First-principles data

at 1550 nm, r2SCAN carried to HSE06's gap by Miller's rule predicts that Y2Ti3O9 (space group Cc) (wavelength: 1550) has a largest effective nonlinear optical coefficient d_eff under phase matching at 1550 nm of 0.94 pm/V, a squared phase-matched non-linear coefficient over refractive index cubed at 1550 nm of 0.09 pm²/V², a d_powder(1550 nm) of 4.50 pm/V and a largest nonlinear optical coefficient d at 1550 nm with all waves polarised in the same direction of 9.17 pm/V.

at 1550 nm, r2SCAN carried to HSE06's gap by Miller's rule gives Cl4 Ge1 Sr1 (space group Pmn21, no. 31) (wavelength: 1550) a largest effective nonlinear optical coefficient d_eff under phase matching at 1550 nm of 1.55 pm/V, a squared phase-matched non-linear coefficient over refractive index cubed at 1550 nm of 0.36 pm²/V², a d_powder(1550 nm) of 2.21 pm/V and a largest nonlinear optical coefficient d over all directions at 1550 nm with all waves co-polarised of 3.31 pm/V.

at 1550 nm, r2SCAN carried to HSE06's gap by Miller's rule gives chalcopyrite LiGaTe2 (wavelength: 1550) a largest effective nonlinear optical coefficient d_eff under phase matching at 1550 nm of 5.61 pm/V, a squared phase-matched non-linear coefficient over refractive index cubed at 1550 nm of 1.822 pm²/V², a d_powder(1550 nm) of 38.18 pm/V and a largest nonlinear optical coefficient d over all directions at 1550 nm with all waves co-polarised of 52.17 pm/V.

at 1550 nm, r2SCAN carried to HSE06's gap by Miller's rule predicts that LiNbO3-type ZnTiO3 (space group R3c, no. 161) (wavelength: 1550) has a largest effective nonlinear optical coefficient d_eff under phase matching at 1550 nm of 0.19 pm/V, a squared phase-matched non-linear coefficient over refractive index cubed at 1550 nm of 0.00 pm²/V², a d_powder(1550 nm) of 7.03 pm/V and a largest nonlinear optical coefficient d over all directions at 1550 nm with all waves co-polarised of 16.45 pm/V.

at 1550 nm, r2SCAN carried to HSE06's gap by Miller's rule gives B3 F1 K1 N3 (space group P-6, no. 174) (wavelength: 1550) a largest effective nonlinear optical coefficient d_eff under phase matching at 1550 nm of 5.76 pm/V, a squared phase-matched non-linear coefficient over refractive index cubed at 1550 nm of 6.554 pm²/V², a d_powder(1550 nm) of 4.22 pm/V and a largest nonlinear optical coefficient d over all directions at 1550 nm with all waves co-polarised of 6.11 pm/V.

at 1550 nm, LDA carried to HSE06's gap by Miller's rule gives B1 K1 O1 S1 (space group P-6, no. 174) (wavelength: 1550) a largest effective nonlinear optical coefficient d_eff under phase matching at 1550 nm of 1.54 pm/V, a squared phase-matched non-linear coefficient over refractive index cubed at 1550 nm of 0.554 pm²/V², a d_powder(1550 nm) of 1.20 pm/V and a largest nonlinear optical coefficient d at 1550 nm with all waves polarised in the same direction of 1.74 pm/V.

at 1550 nm, r2SCAN carried to HSE06's gap by Miller's rule gives LiCdBS3 (space group P1) (wavelength: 1550) a largest effective nonlinear optical coefficient d_eff under phase matching at 1550 nm of 15.60 pm/V, a squared phase-matched non-linear coefficient over refractive index cubed at 1550 nm of 23.83 pm²/V², a d_powder(1550 nm) of 11.37 pm/V and a largest nonlinear optical coefficient d at 1550 nm with all waves polarised in the same direction of 18.43 pm/V.

at 1550 nm, r2SCAN carried to HSE06's gap by Miller's rule gives Zn2TeSe (space group I-42d) (wavelength: 1550) a largest effective nonlinear optical coefficient d_eff under phase matching at 1550 nm of 0.00 pm/V, a squared phase-matched non-linear coefficient over refractive index cubed at 1550 nm of 0.00 pm²/V², a d_powder(1550 nm) of 25.88 pm/V and a largest nonlinear optical coefficient d over all directions at 1550 nm with all waves co-polarised of 35.35 pm/V.